Calculated properties

Within MACE-MPA-0 (machine-learned potential), Na2InBiBr6 (R3) is found to have an elastic stiffness c44 of 5.75 GPa, a Poisson's ratio (Voigt–Reuss–Hill average) of 0.351, a longitudinal acoustic velocity (polycrystalline average) of 2.331 km/s, a shear sound speed (polycrystalline) of 1.117 km/s and a θD^el of 113.4 K.
Within EAM (force field), TiAg3 (I4/mmm, tetragonal) is found to have an elastic stiffness c44 of 49.84 GPa, a Poisson's ratio (Voigt–Reuss–Hill average) of 0.370, a longitudinal acoustic velocity (polycrystalline average) of 4.099 km/s, a shear sound speed (polycrystalline) of 1.863 km/s and a θD^el of 241.8 K.
Within PET-OMat-S (machine-learned potential), Rh2Au (P-3m1) is found to have an elastic stiffness c44 of 59.87 GPa, a Poisson's ratio (Voigt–Reuss–Hill average) of 0.334, a longitudinal acoustic velocity (polycrystalline average) of 4.429 km/s, a shear sound speed (polycrystalline) of 2.212 km/s and a θD^el of 297.2 K.
Within MACE-MPA-0 (machine-learned potential), LaInH6 (R-3m, rhombohedral) (remark: doubtful: the cell is unstable against strain in DFT) is found to have an elastic stiffness c44 of 21.09 GPa, a Poisson's ratio (Voigt–Reuss–Hill average) of 0.291, a longitudinal acoustic velocity (polycrystalline average) of 4.325 km/s, a shear sound speed (polycrystalline) of 2.350 km/s and a θD^el of 354.1 K.
Within MACE-MPA-0 (machine-learned potential), La2RhIn4Ge2 (I4/mmm) is found to have an elastic stiffness c44 of 30.04 GPa, a Poisson's ratio (Voigt–Reuss–Hill average) of 0.275, a longitudinal acoustic velocity (polycrystalline average) of 3.824 km/s, a shear sound speed (polycrystalline) of 2.130 km/s and a θD^el of 242.0 K.
Within PET-OMat-S (machine-learned potential), Mo2W7 (P-3m1, trigonal) is found to have an elastic stiffness c44 of 143.8 GPa, a Poisson's ratio (Voigt–Reuss–Hill average) of 0.292, a longitudinal acoustic velocity (polycrystalline average) of 5.251 km/s, a shear sound speed (polycrystalline) of 2.848 km/s and a θD^el of 374.8 K.
Within PET-OMAD-S (machine-learned potential), C11b molybdenum digermanide is found to have an elastic stiffness c44 of 126.3 GPa, a Poisson's ratio (Voigt–Reuss–Hill average) of 0.201, a longitudinal acoustic velocity (polycrystalline average) of 6.116 km/s, a shear sound speed (polycrystalline) of 3.740 km/s and a θD^el of 500.7 K.
Cu3AgSn5 (I-4m2, tetragonal) was studied in PET-OMAD-S (machine-learned potential), where its elastic stiffness c44 equals 16.56 GPa, its Poisson's ratio (Voigt–Reuss–Hill average) equals 0.370, its longitudinal acoustic velocity (polycrystalline average) equals 3.545 km/s, its shear sound speed (polycrystalline) equals 1.612 km/s and its θD^el equals 197.6 K.
Within PET-OMat-S (machine-learned potential), Ba6Mo2N6O (R-3, rhombohedral) is found to have an elastic stiffness c44 of 25.19 GPa, a Poisson's ratio (Voigt–Reuss–Hill average) of 0.292, a longitudinal acoustic velocity (polycrystalline average) of 4.059 km/s, a shear sound speed (polycrystalline) of 2.198 km/s and a θD^el of 256.8 K.
D022 VPt3 was studied in PET-OMat-S (machine-learned potential), where its elastic stiffness c44 equals 131.7 GPa, its Poisson's ratio (Voigt–Reuss–Hill average) equals 0.323, its longitudinal acoustic velocity (polycrystalline average) equals 4.567 km/s, its shear sound speed (polycrystalline) equals 2.337 km/s and its θD^el equals 316.6 K.
TaW6Cu (P4/mmm, tetragonal) was studied in SevenNet-0 (machine-learned potential), where its elastic stiffness c44 equals 52.77 GPa, its Poisson's ratio (Voigt–Reuss–Hill average) equals 0.428, its longitudinal acoustic velocity (polycrystalline average) equals 4.402 km/s, its shear sound speed (polycrystalline) equals 1.565 km/s and its θD^el equals 210.4 K.
Within r2SCAN, In5AlSb3As3 (P3m1, trigonal) is found to have an elastic stiffness c44 of 23.35 GPa, a Poisson's ratio (Voigt–Reuss–Hill average) of 0.284, a theoretical Vickers hardness (Hv, empirical model) of 3.912 GPa, a longitudinal acoustic velocity (polycrystalline average) of 4.013 km/s, a shear sound speed (polycrystalline) of 2.203 km/s and a θD^el of 233.1 K.